Simulation summary

At the r2SCAN+rVV10 level, Mg-doped antipolar orthorhombic Pbca HfO₂ with 6.25% Mg on the cation sites and 3.12% charge-compensating O vacancies on the O sites (polar-phase (111) in-plane lattice, ε∥ = 0%, this phase in its lowest-energy epitaxial orientation, single quasirandom Hf₃₀Mg₂O₆₂ supercell) shows a mean Bader charge on Mg atoms of 1.77 e, a mean Bader charge on Hf atoms of 2.72 e and a mean Bader charge on O atoms of -1.38 e.
At the r2SCAN+rVV10 level, tetragonal (P42/nmc) HfO2 with Mg on 3.12% of the cation sites, compensating vacancies on 1.56% of the O sites and uncompensated vacancies on 1.56% of the O sites (stress-free, one quasi-random Hf31MgO62 cell) (remark: the tetragonal cell is distorted, and is tetragonal only on average) shows a mean Bader charge on Mg atoms of 1.77 e, a mean Bader charge on Hf atoms of 2.69 e and a mean Bader charge on O atoms of -1.38 e.